{"formula": "Hf2ZrS3Se3", "sg": "P3m1", "xc": "rSCAN", "calculated widest gap near the Fermi level [eV]": 0.413, "calculated gap between filled and empty levels [eV]": 0.413}
{"formula": "rock-salt MgS", "xc": "HSE06@PBE", "calculated widest gap near the Fermi level [eV]": 3.863, "calculated gap between filled and empty levels [eV]": 3.863}